* Ba2Ni3 (P-3m1): HSE atomic volume 27.9 Å³ per atom
* ScCo2In intermetallic (No. 225): OFR2 atomic volume 14.3 Å³ per atom
* HfNbC (Fmmm): HSE atomic volume 13.7 Å³ per atom
* Cl4H2KRb (No. 97): LDA atomic volume 22.6 Å³ per atom
* Mg2OSc2Si2 (No. 139): r²SCAN atomic volume 18.1 Å³ per atom
* As2In3N (No. 156), uniaxial strain ∥ [0001]: -3%: GGA-PBEsol atomic volume 23.3 Å³ per atom
* FeCoAl2 intermetallic (No. 225), pressure: 10 GPa: EAM (force field) atomic volume 12.4 Å³ per atom
* ZrCd2 intermetallic (No. 70): HSE atomic volume 22.0 Å³ per atom